formula & system & functional & remark & band shift ΔE in cation layer 1 (defective minus pristine, Fermi levels aligned) [eV] & band shift ΔE in cation layer 2 (defective minus pristine, Fermi levels aligned) [eV] & band shift ΔE in cation layer 3 (defective minus pristine, Fermi levels aligned) [eV] & band shift ΔE in cation layer 4 (defective minus pristine, Fermi levels aligned) [eV] & band shift ΔE in cation layer 5 (defective minus pristine, Fermi levels aligned) [eV] & band shift ΔE in cation layer 6 (defective minus pristine, Fermi levels aligned) [eV] \\
\hline
ferroelectric Pca2_1 ZrO$_{2}$(001) film sandwiched between Al(110) electrodes under short-circuit conditions & 8 cation planes thick, fcc Al strained to fit the film, abrupt single-domain model, polarization counted from cubic fluorite, polarized from bottom to top, with one O moved from the film's outermost layer into the electrode at the top interface, one per 80 Å², neutral cell, planes counted from the interface that the polarization points away from & r2SCAN+rVV10 & not checked against measurements; the electrode is strained by up to 6.5%; an electrode reconstructed & -0.02 & -0.05 & -0.06 & -0.07 & -0.08 & -0.09 \\
a shorted capacitor of polar (Pca21) Hf0.5Zr0.5O2 (111) between Ir(111) electrodes & 6 cation planes thick, ordered alloy, fcc Ir strained to fit the film, abrupt single-domain model, polarization counted from cubic fluorite, polarized from bottom to top, with one O vacancy just under cation plane 2 from the bottom (by its place in the cubic fluorite), on a site that is fourfold in the bulk, one per 45 Å², neutral cell, planes counted from the interface that the polarization points away from & r2SCAN+rVV10 & not checked against measurements & -0.18 & -0.04 & -0.02 & 0.15 & 0.11 & 0.06 \\